{"formula": "Cu1 Fe2 S2 Se2 Tl1", "sg": "C2/m", "xc": "HSE06 hybrid DFT", "calculated energy gap [eV]": 1.52}
{"formula": "Bi1 La1 O10 Y4", "sg": "P2_1/c", "case": "non-spin-polarized", "xc": "r²SCAN+rVV10", "calculated energy gap [eV]": 1.85}
{"formula": "Fe3 Sb2", "sg": "P2_1/m", "xc": "r²SCAN+rVV10", "calculated energy gap [eV]": 0.00}
{"formula": "La1 O6 Sc3", "sg": "Pbcm", "case": "non-spin-polarized", "xc": "r²SCAN+rVV10", "calculated energy gap [eV]": 4.56}
{"formula": "ordered Ga0.8Al0.2As", "sg": "I-4m2", "xc": "HSE06 hybrid DFT", "calculated energy gap [eV]": 1.60, "lab value": "Ga0.8Al0.2As (alloy, F-43m): band gap 1.76 eV (film, low temperature, -400 mV bias, photocurrent onset)"}
{"formula": "LaMgNiN3", "sg": "I4mm", "xc": "r2SCAN meta-GGA", "calculated energy gap [eV]": 0.00}
{"formula": "Pr1 Pt1 Si1", "sg": "P6_3/mmc", "xc": "r2SCAN meta-GGA", "remark": "4f levels left out", "calculated energy gap [eV]": 0.00}
{"formula": "Au1 Ba6 Hf2 O18 Sc1 Ti2", "sg": "Immm", "xc": "HSE06 hybrid DFT", "calculated energy gap [eV]": 2.76}